We ran r²SCAN-D4//ωB97X-D3(BJ) on the gas-phase dissociative ionization e⁻ + SiCl3(hmds) → SiCl2(hmds) + Cl⁺ + 2 e⁻ (hmds: bis(trimethylsilyl)amido) (remark: not checked against measurements) and found that its 0 K thermochemical limit for the reaction is 17.52 eV.